Formula  System  Method  Remark  Result
gas-phase reaction Hf(CH3O)(MeCp)2(CH3) + C6H5OH → Hf(OC6H5)(MeCp)2(CH3) + CH3OH  second reactant: a molecular model of a phenolic hydroxyl; surface modeled: an oxidised carbon mask, or a resist  transition-state theory with Eckart tunneling on PW6B95-D3(BJ)//ωB97X-D3(BJ)  not checked against measurements; overstated, as the saddle lies below the reactants  log10 of the rate constant in cm³ molecule⁻¹ s⁻¹ (100 °C, high-pressure limit) -16.5; log10 of the rate constant in cm³ molecule⁻¹ s⁻¹ (200 °C, high-pressure limit) -16.6; log10 of the rate constant in cm³ molecule⁻¹ s⁻¹ (300 °C, high-pressure limit) -16.7; log10 of the rate constant in cm³ molecule⁻¹ s⁻¹ (400 °C, high-pressure limit) -16.7
hydrogen transfer from adsorbed BH2N(C(CH3)(NCH3))(CH3) to the Co(0001) surface leaving adsorbed BHN(C(CH3)(NCH3))(CH3)  -  r2SCAN+rVV10//rev-vdW-DF2  not checked against measurements  reaction energy (each species adsorbed separately) 0.35 eV